Simulation summary

LaPd3Se4 [Pm-3n] by r2SCAN+rVV10, from the optical spectrum => intraband plasma energy ħω_p 2.46 eV
Ca3In2Si3O12 [Ia-3d] by r2SCANh => static k value 9.3